{"formula": "NiSi9", "sg": "No. 194", "xc": "DFT-r2SCAN", "E_f [eV atom⁻¹]": 0.2}
{"formula": "ordered CuIn0.4Ga0.5Al0.1S2", "sg": "No. 1", "xc": "AMSET (on r²SCAN's bands)", "electron drift mobility in the PV cell [cm² V⁻¹ s⁻¹]": 608.2, "μ_p in the cell [cm² V⁻¹ s⁻¹]": 34.4}
{"formula": "Al2Co", "sg": "No. 189", "case": "non-spin-polarized", "xc": "DFT-r2SCAN", "E_f [eV atom⁻¹]": -0.3}
{"formula": "Cu4O", "sg": "No. 194", "xc": "DFT-r2SCAN", "remark": "the magnetic order is undecided", "maximum magnetic moment on an individual atom [μ_B]": 0.26, "magnetic polarization J [T]": 0.00, "abs(P(E_F)) [%]": 0.00, "ferromagnetic stabilization energy relative to the lowest competing magnetic order [meV per magnetic atom]": -1}